crystal, space group, case, functional, remark, result
"O at an interstitial site of the asymmetric (1 -5 5)/(-7 -1 1) grain boundary (Σ17, 61.9°) in fluorite CoSi2", -, "site ranked 1 of 77 from the most stable by a learned potential, 0.99 solute atoms per nm²", LAK + Landauer transport, the same calculation in r2SCAN missed its lab check on pure metals' clean boundaries; may depend on the cell's size; may not be converged, specific resistance added to the clean boundary's 0.1 fΩ m²; specific resistance 3.19 fΩ m²; mean electron reflection probability (incident from the (1 -5 5) grain) 71.8 %; mean electron reflection probability (incident from the (-7 -1 1) grain) 71.4 %; Landauer conductance per area 0.2242 ×10¹⁵ S/m²
W(110) (clean surface), -, "reaction [C4H11O3P]* + Ru(tmm)(CO)3 → [C4H11O3P]Ru(tmm)(CO)2* + CO (Ru(tmm)(CO)3 = tricarbonyl(trimethylenemethane)ruthenium) at a full inhibitor layer of butylphosphonic acid (bound by BuPO3H2 → PC4H10O3* + ½ H2; 5.4 per nm²), 1.48 nm² cell, gas at 10 Pa", transition-state theory on r2SCAN+rVV10, "not checked against measurements; from a constrained structure, not a true saddle; the final products' energy is unknown; with estimated vibrations", "log10 of the net rate per site in s⁻¹, ignoring competing reactions (150 °C) -74.4; log10 of the net rate per site in s⁻¹, ignoring competing reactions (250 °C) -60.8; log10 of the net rate per site in s⁻¹, ignoring competing reactions (350 °C) -51.6"
fluorinated (10-10) facet of wurtzite-phase ZnO carrying 11.9 F per square nanometre, -, "ligand transfer F* + Si(CH3)3(NMe2) → NMe2* + SiF(CH3)3, which hands NMe2 to a top Zn atom (originally bonded to 4 F and 1 O), 1.34 nm² cell", rev-vdW-DF2//r2SCAN+rVV10, "r2SCAN+rVV10 missed its lab check on barriers; a higher saddle may lie on the way; a spin crossing wasn't calculated; the barrier may be largely the molecule's release from another site; the path was followed in a higher electronic state; the surface is metastable, as it has a lower form", activation barrier (from the adsorbed state) 1.52 eV; transition-state energy (relative to the separated reactants) 0.07 eV
"aqueous conversion of [Cu(C5H5N)(H2O)2]⁺ (distorted T-shaped, singlet, ligand bound by 1 ring N) to [Cu(C5H5N)(H2O)3]⁺ (tetrahedral, singlet, ligand bound by 1 ring N)", -, "balanced by liquid water; ligand, in any protonation state: pyridine", PBE0-D3(BJ)/SMD//B3LYP-D4 with no outer waters, not checked against measurements, standard Gibbs energy change at 25 °C 8.3 kJ/mol
β-phase Si3N4 (0001) surface functionalized with NH2 at 6.0 groups/nm² and NH at 6.0 groups/nm², -, "etch step (*N)2(*NH)SiBr + HF(g) + H2O(g) → (*N)2(*NH)SiF + HBr(g) + H2O(g) (HF replacing Br, with H2O as the proton's relay), 1.50 nm² cell", r2SCAN+rVV10, the saddle covers only part of the step; so low a frequency is only rough, lower bound on the transition state's imaginary frequency 60 cm-1
monolayer H-WSTe (Te-W-S from bottom to top) on monolayer MoSe2 with AbA BaB stacking, -, "sites lettered from the bottom, anions in capitals, strained to a common lattice", r2SCAN+rVV10, not checked against measurements, valence band maximum relative to the vacuum above (at Γ) -5.944 eV; share of the valence band maximum on layer 1 from the bottom 2 %; share of the valence band maximum on layer 2 from the bottom 98 %; conduction band minimum relative to the vacuum above (at K) -5.433 eV; share of the conduction band minimum on layer 1 from the bottom 100 %; share of the conduction band minimum on layer 2 from the bottom 0.00 %
Ru(0001) (clean surface), -, "reaction Ru(tmm)(CO)3 → Ru(tmm)(CO)3* (between the inhibitors; Ru(tmm)(CO)3 = tricarbonyl(trimethylenemethane)ruthenium) at a full inhibitor layer of trimethylamine (bound by NMe3 → C3H8N* + ½ H2; 3.2 per nm²), less one molecule per cell,, 1.57 nm² cell, gas at 10 Pa", transition-state theory on optB88-vdW//r2SCAN+rVV10, "not checked against measurements; from a constrained structure, not a true saddle; other bonds change too; the top may be a constrained point on the way into the layer; with estimated vibrations", "log10 of the net rate per site in s⁻¹, ignoring competing reactions (150 °C) 4.2; log10 of the net rate per site in s⁻¹, ignoring competing reactions (250 °C) 4.0; log10 of the net rate per site in s⁻¹, ignoring competing reactions (350 °C) 3.5"
layered hexagonal (held flat) Al0.67Sc0.33N with Ge on 18.8% of the cation sites and compensating vacancies on 6.25% of the cation sites, -, "stress-free, one quasi-random Al20Sc16Ge9N48 cell", r2SCAN+rVV10, not checked against measurements, lattice constant a 3.440 Å; lattice constant c 4.340 Å
Sr2TiO4 in the Ruddlesden-Popper structure with lanthanum and sodium dopants on strontium sites (1 La and 1 Na in 4 formula units), -, "lowest arrangement found, stress-free, space group Cm", r2SCAN+rVV10, not checked against measurements, effective coordination number of Na 8.6; largest displacement of Na from its ideal site 0.07 Å; mean bond length of Sr 2.652 Å; shortest bond of Sr 2.428 Å; effective coordination number of Sr 8.6; largest displacement of Sr from its ideal site 0.07 Å
Si(CF3)F2 → Si(CF3)F + F (gas phase), -, -, B2GP-PLYP-D3(BJ)//ωB97X-D3(BJ), not checked against measurements, bond dissociation energy at 0 K 5.03 eV
cyclo[CH2CH2CH2CH2CH2] adsorbate on the Si-terminated PtSi(011) facet (axes b < a < c), -, -, detailed balance with unit sticking on r2SCAN+rVV10//rev-vdW-DF2, the same calculation in rev-vdW-DF2 missed its lab check on binding energies, log10 of the desorption rate constant in s⁻¹ (200 °C) 11.2; log10 of the desorption rate constant in s⁻¹ (300 °C) 11.9; log10 of the desorption rate constant in s⁻¹ (400 °C) 12.4
TiP-type ZrAs, P63/mmc, r2SCAN structure, r2SCAN + Boltzmann transport with a constant mean free path, this method missed its lab check, apparent carrier density from the size of the mean Hall coefficient at 295 K 0.641 ×10²² cm⁻³; Hall mobility at 295 K per nm of mean free path 3.61 cm²/(V s)